Simulation summary

Calculations on the recoil ejection of CuH from the surface of initially bare Cu(111), then modified (added H: 18.2 per nm²) (kick along the outward normal to the group CuH as a whole with ligands that it shared with its neighbours, which has 9 Cu-Cu, 2 Cu-H and 2 H-Cu bonds to the surface and whose Cu lies 0.85 Å below the highest atom, 0.66 nm² cell at 0 K) with DFT-r2SCAN yield an average Bader charge on the bonded Cu neighbours prior to recoil of 0.16 e and an average Bader charge on the bonded H neighbours prior to recoil of -0.23 e.